Calculated properties

Formula	Symmetry	System	Theory	Result
Ba1 Ge1 P1 Rh2	-	(100) film, thickness of about 8 Å, with substitution of the outermost Rh by Ru	HSE	DOS within ~0.2 eV of EF 0.304 states/eV per atom
CaPtP	P-6m2	-	vdW-DF	DOS within ~0.2 eV of EF 0.406 states/eV per atom; Fermi velocity averaged over the Fermi surface 6.800 10⁵ m/s
PtTe (platinum telluride)	P63/mmc, hexagonal	-	r²SCAN	DOS within ~0.2 eV of EF 0.554 states/eV per atom
Mg6MnGa2 intermetallic	-	(10-10) film, ~14 Å thick, indexed on the ordered crystal's axes, outermost Ga replaced by In	LDA	DOS within ~0.2 eV of EF 0.613 states/eV per atom; spin polarisation in the vicinity of the Fermi level -37.16 %; max. atomic spin moment ms 3.800 μB